First-principles data

| formula | symmetry | case | functional | result |
|---|---|---|---|---|
| Ta8Ru | I4/mmm | (301) surface, slab: large | learned potential, on a structure that it relaxed and DFT didn't | E_ads(H) from an ML potential on its own relaxed geometry without DFT relaxation -1.07 eV; E_ads(N) from an ML potential on its own relaxed geometry without DFT relaxation -3.20 eV; E_ads(H) − E_ads(N) from an MLIP (MLIP-relaxed structure, no DFT relaxation) 2.131 eV |
| NaMo6Se8 | R-3 | (10-11) surface | learned potential, on a structure that it relaxed and DFT didn't | E_ads(H) from an ML potential on its own relaxed geometry without DFT relaxation 0.11 eV; MLIP adsorption energy of OH at the MLIP-relaxed geometry, without DFT relaxation -0.017 eV; H adsorption energy minus OH adsorption energy from a machine-learned potential (geometry optimised with that potential, not DFT) 0.13 eV |
| BaPd2Ge | Pmmn | (001) surface | learned potential, on a structure that it relaxed and DFT didn't | E_ads(H) from an ML potential on its own relaxed geometry without DFT relaxation -0.15 eV; MLIP adsorption energy of CO at the MLIP-relaxed geometry, without DFT relaxation -0.75 eV; H adsorption energy minus CO adsorption energy from a machine-learned potential (geometry optimised with that potential, not DFT) 0.61 eV |
| stannite-type Cu2FeGeSe4 | - | (102) surface, slab: large | learned potential, on a structure that it relaxed and DFT didn't | E_ads(H) from an ML potential on its own relaxed geometry without DFT relaxation -0.49 eV |
| NiAuIn4 | P4/mmm | (101) surface, slab: large | learned potential, on a structure that it relaxed and DFT didn't | E_ads(H) from an ML potential on its own relaxed geometry without DFT relaxation -0.088 eV; MLIP adsorption energy of CO at the MLIP-relaxed geometry, without DFT relaxation -0.96 eV; H adsorption energy minus CO adsorption energy from a machine-learned potential (geometry optimised with that potential, not DFT) 0.87 eV |
| Zr6P2O | C2/m | (310) surface, slab: large | learned potential, on a structure that it relaxed and DFT didn't | E_ads(H) from an ML potential on its own relaxed geometry without DFT relaxation -1.35 eV; MLIP adsorption energy of OH at the MLIP-relaxed geometry, without DFT relaxation -2.476 eV; H adsorption energy minus OH adsorption energy from a machine-learned potential (geometry optimised with that potential, not DFT) 1.12 eV |
| FeGe | C2/m | (100) surface, slab: large | learned potential, on a structure that it relaxed and DFT didn't | E_ads(H) from an ML potential on its own relaxed geometry without DFT relaxation -0.52 eV; E_ads(N) from an ML potential on its own relaxed geometry without DFT relaxation 0.53 eV; E_ads(H) − E_ads(N) from an MLIP (MLIP-relaxed structure, no DFT relaxation) -1.044 eV |
| Ca3Pd4Si4 | Immm | (001) surface | learned potential, on a structure that it relaxed and DFT didn't | E_ads(H) from an ML potential on its own relaxed geometry without DFT relaxation -0.13 eV; MLIP adsorption energy of CO at the MLIP-relaxed geometry, without DFT relaxation -1.05 eV; H adsorption energy minus CO adsorption energy from a machine-learned potential (geometry optimised with that potential, not DFT) 0.92 eV |
| SrPd6As4 | P-6m2 | (0001) surface | learned potential, on a structure that it relaxed and DFT didn't | E_ads(H) from an ML potential on its own relaxed geometry without DFT relaxation -0.45 eV; MLIP adsorption energy of CO at the MLIP-relaxed geometry, without DFT relaxation -1.04 eV; H adsorption energy minus CO adsorption energy from a machine-learned potential (geometry optimised with that potential, not DFT) 0.58 eV |
| SrNi10Sb6 | Pnma | (210) surface, slab: large | learned potential, on a structure that it relaxed and DFT didn't | E_ads(H) from an ML potential on its own relaxed geometry without DFT relaxation -0.727 eV |
| IrPd2Be3 | P4/mmm | (001) surface | learned potential, on a structure that it relaxed and DFT didn't | E_ads(H) from an ML potential on its own relaxed geometry without DFT relaxation -0.24 eV; MLIP adsorption energy of CO at the MLIP-relaxed geometry, without DFT relaxation -1.22 eV; H adsorption energy minus CO adsorption energy from a machine-learned potential (geometry optimised with that potential, not DFT) 0.98 eV |
| SrNi10P6 | Pnma | (210) surface, slab: large | learned potential, on a structure that it relaxed and DFT didn't | E_ads(H) from an ML potential on its own relaxed geometry without DFT relaxation -0.604 eV |
| MnTi2O4 | Pnnm | (021) surface, slab: large | learned potential, on a structure that it relaxed and DFT didn't | E_ads(H) from an ML potential on its own relaxed geometry without DFT relaxation -0.60 eV; E_ads(O) from an ML potential on its own relaxed geometry without DFT relaxation 0.97 eV; E_ads(H) − E_ads(O) from an MLIP (MLIP-relaxed structure, no DFT relaxation) -1.57 eV |
| MnFeB2 | Amm2 | (111) surface, slab: large | learned potential, on a structure that it relaxed and DFT didn't | E_ads(H) from an ML potential on its own relaxed geometry without DFT relaxation -0.41 eV; MLIP adsorption energy of CO at the MLIP-relaxed geometry, without DFT relaxation -1.30 eV; H adsorption energy minus CO adsorption energy from a machine-learned potential (geometry optimised with that potential, not DFT) 0.89 eV |
| HfTeSe | P3m1 | (0001) surface, slab: large | learned potential, on a structure that it relaxed and DFT didn't | E_ads(H) from an ML potential on its own relaxed geometry without DFT relaxation 1.19 eV |
| Li4Pd3Ga | R3m | (0001) surface, slab: large | learned potential, on a structure that it relaxed and DFT didn't | E_ads(H) from an ML potential on its own relaxed geometry without DFT relaxation -0.43 eV; E_ads(S) from an ML potential on its own relaxed geometry without DFT relaxation -2.37 eV; E_ads(H) − E_ads(S) from an MLIP (MLIP-relaxed structure, no DFT relaxation) 1.94 eV |